First-principles data

- monolayer SnS on TiS2: r2SCAN+rVV10 with HSE06 band edges (remark: this method failed a lab check: a barrier's change between two contacts, against spectra) Ec − EF at the interface 1.91 eV, EF − Ev at the interface 0.230 eV
- CaGe2O5(010)/phosphorus(010) interface: r2SCAN+rVV10 with HSE06 band edges Ev(CaGe2O5) - Ev(P) -4.20 eV, Ec(CaGe2O5) - Ec(P) 0.0778 eV
- Fm-3m Ac(111) on P63/mmc InSe(0001): r2SCAN+rVV10 with HSE06 band edges (remark: this method failed a lab check: a barrier's change between two metals on one substrate) Ec − EF at the interface 0.652 eV, EF − Ev at the interface 0.469 eV
- cubic gallium nitride (110)/rubidium calcium fluoride (110) interface: r2SCAN+rVV10 with HSE06 band edges Ev(GaN) - Ev(RbCaF3) 4.02 eV, Ec(GaN) - Ec(RbCaF3) -1.69 eV
- trigonal O6 Sc2 W1 (P321): r2SCAN theoretical density 5.84 g/cm³, formation energy with respect to competing phases -9 meV/atom, cohesive energy Ec 6.88 eV atom⁻¹
- hafnium triselenide (101)/tungsten trioxide (001) interface, coincidence cell 2: r2SCAN+rVV10 with HSE06 band edges Ev(HfSe3) - Ev(WO3) 2.00 eV, Ec(HfSe3) - Ec(WO3) 1.17 eV
- W0.5Mo0.5S2/MoSSe vdW heterojunction: r2SCAN+rVV10 with HSE06 band edges (remark: this method failed a lab check: barrier for holes) Ev(MoSSe) - Ev(Mo0.5W0.5S2) 0.453 eV
- P63/mmc Ti(0001) on Immm CsS(011): r2SCAN+rVV10 with HSE06 band edges (remark: this method failed a lab check: a barrier's change between two metals on one substrate) Ec − EF at the interface 2.48 eV, EF − Ev at the interface 0.220 eV
- monoclinic HZO(001) [ferroelectric hafnia (100)] deposited on tantalum oxynitride (100): r2SCAN+rVV10 interfacial work of separation 3.22 J m⁻², shortest interfacial contact distance 2.03 Å, interfacial dipole -0.515 eV
- bilayer CoNiSe4: r2SCAN+rVV10 normal stiffness 127 GPa/nm, tangential interface stiffness (Kt) 21.9 GPa/nm, interlayer gap d_gap (nucleus to nucleus) 2.60 Å
- bismuth oxyfluoride (001) deposited on MgO2H2(0001): r2SCAN+rVV10 interfacial work of separation 0.397 J m⁻², shortest interfacial contact distance 1.79 Å, interfacial dipole 0.676 eV
- single-layer hafnium diselenide/nickel ditelluride: r2SCAN+rVV10 ideal work of separation (unrelaxed) 0.296 J m⁻², height of the monolayer above the substrate surface 3.34 Å, work function Φ of the contact 4.65 eV, ΔE_vac on adding the sheet 0.351 eV
- a-Be0.9In0.1O1.05/4H-SiC interface: r2SCAN with hybrid band edges (remark: a learned potential made the glass; this method failed a lab check: barrier for electrons) electron injection barrier 0.520 eV
- nickel monoboride (110) deposited on barium oxide (100): r2SCAN+rVV10 with HSE06 band edges (remark: this method failed a lab check: a barrier's change between two metals on one substrate) Ec − EF at the interface 1.10 eV, EF − Ev at the interface 2.13 eV
- Fm-3m Pd(110) on Pnma NdRhO3(100): r2SCAN+rVV10 with HSE06 band edges (remark: this method failed a lab check: a barrier's change between two metals on one substrate; 4f levels left out) Ec − EF at the interface 1.18 eV, EF − Ev at the interface 1.09 eV
- rock-salt CaO: HSE06 calculated smallest direct gap 5.73 eV [lab value: smallest direct gap 6.88 eV (NaCl type, single crystal, 2 K, direct gap at X point)]
- cubic zirconia(111) deposited on KTbS2(0001): r2SCAN+rVV10 interfacial work of separation 0.217 J m⁻², shortest interfacial contact distance 2.84 Å, interfacial dipole 1.24 eV
- NbIr3(111) deposited on ruthenium(0001): r2SCAN+rVV10 interfacial work of separation 6.05 J m⁻², shortest interfacial contact distance 2.67 Å, contact potential difference (CPD) 0.273 eV
- F-43m AlP(110) on P213 ZrOS(110): r2SCAN+rVV10 interfacial work of separation 1.63 J m⁻², shortest interfacial contact distance 1.91 Å, interfacial dipole 0.770 eV
- F-43m CdSe(110) on Ia-3 Tm2O3(110): r2SCAN+rVV10 interfacial work of separation 0.700 J m⁻², shortest interfacial contact distance 2.21 Å, interfacial dipole 1.73 eV
- titanium(0001) deposited on manganese phosphorus trisulfide (001): r2SCAN+rVV10 with HSE06 band edges (remark: this method failed a lab check: a barrier's change between two metals on one substrate) Ec − EF at the interface 1.34 eV, EF − Ev at the interface 1.65 eV
- lanthanum zirconate (110)/magnesium telluride (11-20) interface: r2SCAN+rVV10 with HSE06 band edges Ev(La2Zr2O7) - Ev(MgTe) -1.86 eV, Ec(La2Zr2O7) - Ec(MgTe) 0.578 eV
- tetragonal lead titanate (100) deposited on silver copper sulfide (010): r2SCAN+rVV10 interfacial work of separation 0.496 J m⁻², shortest interfacial contact distance 2.58 Å, interfacial dipole 0.675 eV
- copper dialuminide (110) deposited on bismuth diselenide (100): r2SCAN+rVV10 shortest interfacial contact distance 2.38 Å, interfacial dipole -0.366 eV